tetragonal SnO₂ (P42/mnm) with 4.17% of the Sn atoms replaced by Ta (1.1×10²¹ cm⁻³), periodic dopants in charge state q = 0, undoped lattice parameters from r2SCAN, w/o SOC
functional: LAK on r2SCAN geometries
remark: not checked against measurements
mean energy of the second-lowest Ta d level in the conduction band (above the valence band edge): 4.73 eV
bottom of the second-lowest Ta d level in the conduction band (above the valence band edge): 4.31 eV
top of the second-lowest Ta d level in the conduction band (above the valence band edge): 4.90 eV
filling of the second-lowest Ta d level in the conduction band: 0.0 %
share on Ta of the second-lowest Ta d level in the conduction band: 63 %

Ta-substituted In₂O₃ (Ia-3, 6.25% of the In sublattice, dopant concentration 1.9×10²¹ cm⁻³), neutral dopant in a periodic supercell, site coordinated by 6 O, undoped r2SCAN lattice parameters, site symmetry 2, without SOC
functional: HSE06 on r2SCAN geometries
remark: not checked against measurements; another form is close in energy, and other methods may prefer it
mean energy of the second-lowest Ta d level in the conduction band (above the valence band edge): 5.72 eV
bottom of the second-lowest Ta d level in the conduction band (above the valence band edge): 5.51 eV
top of the second-lowest Ta d level in the conduction band (above the valence band edge): 6.16 eV
filling of the second-lowest Ta d level in the conduction band: 0.0 %
share on Ta of the second-lowest Ta d level in the conduction band: 55 %